Computed values

formula; symmetry; case; theory; remark; result
orthorhombic BaPdAs2; No. 63; r2SCAN cell and atomic positions, with b > a > c; LAK; -; ballistic conductance per area (across the (111) plane) 0.383 ×10¹⁵ S/m²
cubic TiC; -; -; TASK; not checked against measurements; "ballistic conductance per area (across the (001) plane) 0.301 ×10¹⁵ S/m²; ballistic conductance per area (across the (110) plane) 0.318 ×10¹⁵ S/m²; ballistic conductance per area (across the (111) plane) 0.332 ×10¹⁵ S/m²; ballistic conductance per area (mean over all planes) 0.321 ×10¹⁵ S/m²"
tetragonal LaCuSb2; No. 129; crystal structure from r2SCAN; r²SCAN+SOC; without dispersion, so weakly bound layers or chains may lie too far apart; "ballistic conductance per area (across the (001) plane) 0.0959 ×10¹⁵ S/m²; ballistic conductance per area (across the (100) plane) 0.427 ×10¹⁵ S/m²; ballistic conductance per area (across the (110) plane) 0.367 ×10¹⁵ S/m²; ballistic conductance per area (across the (101) plane) 0.397 ×10¹⁵ S/m²; ballistic conductance per area (across the (111) plane) 0.354 ×10¹⁵ S/m²"
orthorhombic ScPdGa; No. 62; after r2SCAN structural relaxation, unit cell with b < a < c; DFT (PBEsol); -; ballistic conductance per area (across the (111) plane) 0.599 ×10¹⁵ S/m²